Calculated properties

[r2SCAN ΔSCF on r2SCAN+rVV10 geometries] Si(100)-(2×1) with every dimer capped by one OH and one H, the OH groups aligned on one side of the row, F atom (bonded to B; one of 3 alike) of intact adsorbed BF3, surface coverage 0.85 nm⁻² (remark: its lab check passed, but had no case like this): core-level F 1s binding energy (from the vacuum level of the adsorbate-free surface, calibrated to one measured line) = 690.47 eV
[HSE06 on r2SCAN geometries] gallium arsenide (GaAs) (space group P6₃mc), (0001) intrinsic stacking fault with ...ABABCACA... stacking, with a periodicity of 53 Å (remark: a shift away from the gap comes only from the repetition; may be wrong, to judge by measurements): calculated band gap narrowing = 0.002 eV, valence band edge relative to the perfect crystal's = -0.009 eV, conduction band edge relative to the perfect crystal's = -0.011 eV